Simulation summary

In2GaAlO6 [Cm]
functional: MACE-MPA-0 (machine-learned potential)
bulk modulus: 145 GPa

InAlPSb [P3m1]
functional: PET-OMat-S (machine-learned potential)
bulk modulus: 48 GPa

PbSrF4 [R-3m]
functional: PBEsol
bulk modulus: 75 GPa

TiTa2NbCo8 [P3m1]
functional: SevenNet-l3i5 (machine-learned potential)
bulk modulus: 218 GPa

γ-TiAl [P4/mmm]
functional: LDA
bulk modulus: 128 GPa
experiment: TiAl (γ, P4/mmm): bulk modulus = 110 GPa (298 K)

Ge7Sn [Pmn21]
functional: PET-OMAD-S (machine-learned potential)
bulk modulus: 58 GPa

VC [Fm-3m], on the lattice of TaC
functional: PBE
bulk modulus: 101 GPa

InScNAs [P3m1]
functional: PET-OMAD-S (machine-learned potential)
bulk modulus: 83 GPa

cubic perovskite BaSnO3
functional: PBEsol
bulk modulus: 123 GPa
experiment: bulk modulus = 145.87 GPa (ceramic, 298 K, 95% dense, derived from measured E and G)

Y3Si2F [P-4m2]
functional: PET-MAD-S 1.6 (machine-learned potential)
bulk modulus: 70 GPa

Al4PAs3 [Pmm2]
functional: PBE
bulk modulus: 71 GPa

double perovskite LiBa2ReO6
functional: MACE-MPA-0 (machine-learned potential)
bulk modulus: 79 GPa

Sn2CGe [R3m]
functional: PET-MAD-S 1.6 (machine-learned potential)
bulk modulus: 71 GPa

LaLi2 [P6/mmm]
functional: PET-MAD-S 1.6 (machine-learned potential)
bulk modulus: 18 GPa

Ba2LaAg5Te6 [C2/m]
functional: MACE-MPA-0 (machine-learned potential)
bulk modulus: 32 GPa

PbSi3C4 [P3m1]
functional: GFN1-xTB (tight binding)
bulk modulus: 175 GPa